Computed values

Q: What does r²SCAN give for CuHfTi (space group P4/nmm, #129)?
A: The density of states at the Fermi energy including spin-orbit interaction is 0.48 per eV per atom and the cohesive energy per atom with spin-orbit coupling (SOC) is 4.98 eV atom⁻¹.

Task: estimate the r²SCAN result for Au12CrMg3 (space group P4/mmm, #123).
Answer: density of states at the Fermi energy including spin-orbit interaction 0.33 per eV per atom